Simulation summary

hydroxylated rutile SnO2(110) slab (OH_t = 4.7 nm⁻², OH_b = 4.7 nm⁻²) after OH→Br exchange of 2.3 nm⁻², 1.29 nm² cell by HSE06//r²SCAN+rVV10 (remark: sensitive to the slab's thickness) → HOMO level of the slab's upper half relative to vacuum -7.93 eV, lowest empty level of the top half of the slab, measured from vacuum -5.46 eV
monoclinic ZrO2 (P21/c), F on O's site next to Mg on Zr's site, charge 0, spin 1/2, on the O site with 3 Zr at a mean 2.09 Å, about C1 symmetry, nucleus: F with 1 Mg at 2.06 Å and 2 Zr at 2.16 to 2.26 Å, part of the defect, 2.74 Å from the atom with the most spin by HSE06 (remark: this charge is never the stable one; in a test radical the isotropic part was over 25% off the all-electron value) → ¹⁹F hyperfine A-tensor eigenvalue with the smallest absolute value -2.23 MHz, ¹⁹F principal hyperfine coupling constant (intermediate in magnitude) -2.68 MHz, ¹⁹F principal hyperfine coupling constant (largest in magnitude) 17.3 MHz, core-polarisation correction to a_iso(¹⁹F) -2.51 MHz
TaN (Fm-3m), free-standing 2.92 nm thick (111) film, 23 atomic layers, both faces Ta-terminated by RPBE on rescaled r²SCAN geometries → density of states at the Fermi level 0.403 states/(eV atom)
IrAl3 (P63/mmc), Na3As-type structure, in shear on (11-20) along [1-100], other stresses relaxed by r2SCAN → ΔV/V_0 at shear strain γ = 18.7% 2.6 %, ΔV/V_0 at shear strain γ = 19.2% 2.8 %, ΔV/V_0 at shear strain γ = 19.7% 3.0 %, ΔV/V_0 at shear strain γ = 20.1% 3.7 %, ΔV/V_0 at shear strain γ = 21% 4.0 %
monoclinic HfO2 (P2_1/c), substitutional lutetium on the hafnium site neighboring substitutional tin on the hafnium site (Lu_Hf–Sn_Hf), in its lowest form at each charge by r2SCAN (remark: one charge would lose its carrier to a band; not checked against measurements) → acceptor ionization energy (0/-) 0.00 eV, pressure derivative of the (0/-1) level position above the valence-band maximum 0 meV/GPa, d(E_C − E_T)/dp, 0/-1 level 6 meV/GPa
ordered Ga0.25Al0.75P (P-43m), lithium interstitial defect (Li_i), an ordered alloy by DD-RSH-CAM + a hydrogenic model with r²SCAN's band mass (remark: a lower state may be missing; this method missed its lab check) → donor level (+/0) above E_v 2.31 eV, donor ionization energy (+/0) 0.15 eV
Ir(111), with a quarter layer of O in fcc hollows (2×2), Sn atom (bonded to 4 Cl, and to Ir of the surface) of intact adsorbed SnCl4, coverage 0.98 per nm² by r²SCAN ΔSCF on r²SCAN+rVV10 geometries (remark: its lab check passed, but had no case like this; its calibration, in a metal, may not carry over; at best metastable, as a reacted form is lower) → Sn 3d5/2 binding energy (referenced to the Fermi level, calibrated to one measured line) 485.84 eV
isolated Fe adatom at a close-packed step edge of V(110) by PBEsol (remark: the same calculation in r2SCAN+rVV10 missed its lab check on metal adatoms; the adatom is metastable, as it's lower once it enters or rearranges the surface; functionals disagree on its spin) → adsorption energy at the base of the step, with respect to an isolated atom (negative means binding) -5.705 eV
polar orthorhombic HfO2 (space group 29) with cation-site Cr at 12.5% and compensating O vacancies on 3.12% of the O sublattice, stress-free, one quasi-random Hf28Cr4O62 cell, uniform polarization reversal through the tetragonal structure by HSE06 on r²SCAN+rVV10 geometries (remark: not checked against measurements; the tetragonal structure is distorted) → polarization reversal barrier 101.0 meV per formula unit
ordered Hf0.5Zr0.5O2 (Pc), substitutional magnesium on the hafnium site neighboring substitutional strontium on the hafnium site (Mg_Hf–Sr_Hf), polar orthorhombic phase, Hf and Zr in alternate (001) planes, charge -1, spin 1/2, about C1 symmetry, nucleus: Mg with 7 O at 1.92 to 2.31 Å, part of the defect, 2.13 Å from the atom with the most spin by DD-PBE0 on HSE06 geometries (remark: this charge is never the stable one) → ²⁵Mg nuclear quadrupole coupling constant -9.50 MHz, integrated spin magnetization in the atom's Voronoi volume -0.004 electrons
Mo3Si (Pm-3n), Cl_i migration by RPBE on rescaled r²SCAN geometries (remark: not checked against measurements; one hop wasn't confirmed by a DFT saddle, so a barrier may be higher) → 3D migration energy barrier E_m without zero-point correction 0.20 eV, ZPE-corrected 3D migration barrier (ZPE from r2SCAN) 0.18 eV
gas-phase oxidative addition Mo(EtCp)2 + Si2H6 → Mo(EtCp)2(SiH3)2 by transition-state theory with Eckart tunneling on ωB97M-V//ωB97X-D3(BJ) (remark: this method missed its lab check on rates; needs a change of spin, so may be far slower; may be far slower at low pressure; a path in another spin may be far faster) → base-10 logarithm of the probability of reaction per collision on the triplet surface at 100 °C in the high-pressure limit -12.4, base-10 logarithm of the probability of reaction per collision on the triplet surface at 200 °C in the high-pressure limit -11.0, base-10 logarithm of the probability of reaction per collision on the triplet surface at 300 °C in the high-pressure limit -10.1, base-10 logarithm of the probability of reaction per collision on the triplet surface at 400 °C in the high-pressure limit -9.4
one H substituting for O in amorphous In-Sn-Zn oxide (In:Sn:Zn = 4:1:1), mean over sites by HSE06 (relaxed in HSE06) + transition-state theory with r²SCAN prefactors (remark: a learned potential made the glass; not checked against measurements; in r2SCAN it would probably ionise first at some sites) → log₁₀ Γ (Γ in s⁻¹), minimum-barrier H hop between metal sites, charge +1, T = 100 °C -6.9, log₁₀ Γ (Γ in s⁻¹), minimum-barrier H hop between metal sites, charge +1, T = 250 °C -1.2, log₁₀ Γ (Γ in s⁻¹), minimum-barrier H hop between metal sites, charge +1, T = 400 °C 2.0
bare CoSi2(111), ending in a Si-Co-Si trilayer, ordered monolayer of the carboxylic acid C11H5F17O2 (R-COOH → RCOO* + ½ H2, R = 1H,1H,2H,2H-perfluorodecyl), 2.73 molecules per nm², 1 per cell by optB88-vdW on rev-vdW-DF2 geometries (remark: not checked against measurements; noisy by about 0.05 eV) → φ (uncoated substrate) 5.31 eV
rutile GeO2 (P42/mnm), Si on Ge's site next to a vacancy of Ge, charge -3, spin 1/2, about C1 symmetry, nucleus: O with 1 Si at 1.80 Å and 2 Ge at 1.90 to 1.96 Å, 2.32 Å from the atom with the most spin by HSE06 → isotropic ¹⁷O hyperfine constant A_iso -29.0 MHz, electron–nuclear dipolar coupling constant T for ¹⁷O (A∥ = A_iso + 2T) -20.9 MHz, ¹⁷O C_Q 5.98 MHz, electric field gradient asymmetry parameter 0.05, integrated spin magnetization in the atom's Voronoi volume 0.114 electrons, PAW-sphere s spin population of the atom 0.004 electrons
CO on the P-dimer-terminated InP(100)-(2×2) surface with one H on each dimer, coverage 0.72 per nm², reacted: its C on 2 P, inserted into a surface bond, and in the surface 1 P-P bond opened by rev-vdW-DF2//r²SCAN+rVV10 (remark: not checked against measurements; other products may be lower) → reactive adsorption energy relative to the gas-phase molecule (negative = exothermic) -0.37 eV
wurtzite AlN, substitutional boron on the aluminum site neighboring substitutional lithium on the aluminum site (B_Al–Li_Al), charge -1, C1 symmetry, local vibrational mode: the only one found about its light atoms, mostly of atoms other than the defect's B and Li, in a phonon gap by RPBE at r²SCAN's lattice (remark: its lab check passed, but had no case like this; further local modes may be missing) → harmonic frequency 596 1/cm
V_Al near the Al0.25Ga0.75N/GaN(0001) interface, with the Al0.25Ga0.75N pseudomorphic, 3.5 Å into the Al0.25Ga0.75N from interface 2, the N face, (000-1), of GaN against Al0.25Ga0.75N, at a site bonded to 4 N by TASK (remark: one site in one model; the same calculation in HSE06 missed its lab check) → effective correlation energy U_eff at charge state -1 0.40 eV, effective correlation energy U_eff at charge state -2 0.40 eV
Rh atom inserted into amorphous GeSe, charge +2, Fermi level at mid-gap, mean over cells' lowest sites by r²SCAN+rVV10 on r²SCAN geometries (remark: not checked against measurements; a learned potential made the glass) → solution energy referenced to bulk Rh -0.47 eV, solution energy relative to an isolated Rh atom -6.26 eV
HfSiO4 (I4_1/amd), nickel interstitial defect (Ni_i) by r2SCAN → net atomic charge of Ni from Bader analysis, defect charge state +3 1.37 e, net atomic charge of Ni from Bader analysis, defect charge state +2 1.21 e, net atomic charge of Ni from Bader analysis, defect charge state +1 0.71 e, net atomic charge of Ni from Bader analysis, defect charge state 0 0.17 e, net atomic charge of Ni from Bader analysis, defect charge state -2 -0.61 e, net atomic charge of Ni from Bader analysis, defect charge state -4 -0.86 e
amorphous In-Ga-Zn oxide (In:Ga:Zn = 2:3:1), O atom (bonded to 1 In and 3 Ga; 3.82 Å from the defect) at an O vacancy (charge +2; the missing O was bonded to 1 In and 2 Ga; nearest metals Ga at 2.2 Å, In at 2.2 Å, Ga at 2.8 Å, Zn at 3.0 Å and In at 3.1 Å) by LAK on r²SCAN geometries (remark: such values missed their lab check; a learned potential made the glass) → NQCC C_Q for ¹⁷O -2.32 MHz
gas-phase ion-pair formation e⁻ + SnMe(NMe2)3 → SnMe(NMe2)2⁻ + NMe2⁺ (rearranged) + e⁻ by B2GP-PLYP-D3(BJ)//ωB97X-D3(BJ) (remark: not checked against measurements) → thermodynamic threshold energy at 0 K 6.34 eV
SiH2I2 on Si-terminated tetragonal WSi2(112) at an initial Si adatom coverage of 14.5 × 10¹⁴ cm⁻², 1.24 nm² cell by optB88-vdW//rev-vdW-DF2 (remark: the same calculation in rev-vdW-DF2 missed its lab check on clean surfaces; the surface itself rearranges; the layer rearranges into a lower form than its reference; an adsorbed state may be short-lived; the search may have missed a lower arrangement of the layer) → E_ads (negative if bound) -0.94 eV, adsorption energy difference from the bare surface (positive if weaker) -0.24 eV
amorphous In2O3 (a-In2O3), In atom (bonded to 5 O; 3.16 Å from the defect) at an O vacancy holding two H (charge +2; as one H on metal and a hydroxyl; the missing O was bonded to 4 In; nearest metals In at 2.1 Å, In at 2.1 Å, In at 2.4 Å, In at 2.6 Å and In at 3.5 Å) by HSE06 on r²SCAN geometries (remark: such values missed their lab check, which had only other elements; a learned potential made the glass; the sign means little, as η is near 1) → nuclear quadrupole interaction constant C_Q(¹¹⁵In) -197 MHz